Computed values

With r2SCAN+rVV10, we obtain for a R-3m RbLaO2 (10-14)/P6_3mc GaN (11-20) junction a work of separation of 1.63 J/m², a shortest distance across of 1.93 Å and an interface dipole of -3.33 eV.

Calculations on a P6_3/mmc Ti (10-10)/Fm-3m NbC (100) junction with r2SCAN+rVV10 yield a work of separation of 3.63 J/m², a shortest distance across of 2.08 Å and a contact potential of 0.281 eV.

With r2SCAN+rVV10, we obtain for a Pm-3m BaSnO3 (110)/R-3c Ba3W2O9 (01-12) junction a work of separation of 1.26 J/m², a shortest distance across of 2.18 Å and an interface dipole of 0.340 eV.

Calculations on I4/mmm In(110) on F-43m GaN(110) with r2SCAN+rVV10 (remark: this method failed a lab check: work of separation) yield a work of separation of 1.32 J/m².

With r2SCAN+rVV10, we obtain for a P6_3mc BeO (11-20)/I-42d CuAlS2 (101) junction a work of separation of 0.348 J/m², a shortest distance across of 1.85 Å and an interface dipole of -2.12 eV.

Calculations on a Fm-3m RbBr (110)/Cm AlGa3N4 (010) [wurtzite (11-20)] junction with r2SCAN+rVV10 yield a work of separation of 0.421 J/m², a shortest distance across of 2.43 Å and an interface dipole of -1.76 eV.

With r2SCAN+rVV10, we obtain for an I4/mcm W5Si3 (100)/Pmc2_1 AlGaN2 (010) [wurtzite (10-10)] junction (remark: this method failed a lab check: work of separation) a work of separation of 1.92 J/m².

With r2SCAN+rVV10, we obtain for a Pm-3m LaPd3 (111)/P6_3/mmc BN (0001) junction (remark: this method failed a lab check: work of separation) a work of separation of 0.512 J/m².

Calculations on a P6_3mc MoN (11-20)/P6_3/mmc Pr (0001) junction with r2SCAN+rVV10 yield a work of separation of 3.26 J/m², a shortest distance across of 2.31 Å and a contact potential of 0.659 eV.

Calculations on a P-3m1 MgI2 (0001)/Fm-3m ZrO2 (111) junction with r2SCAN+rVV10 yield a work of separation of 0.247 J/m², a shortest distance across of 3.32 Å and an interface dipole of -0.0681 eV.

Calculations on a Cmm2 V2MoO8 (010)/F-43m InP (111)B junction with r2SCAN+rVV10 yield a work of separation of 0.677 J/m², a shortest distance across of 2.20 Å and an interface dipole of 0.769 eV.

With r2SCAN+rVV10, we obtain for Pm-3m HfIr3(110) on F-43m ZnS(110) (remark: this method failed a lab check: work of separation) a work of separation of 2.58 J/m².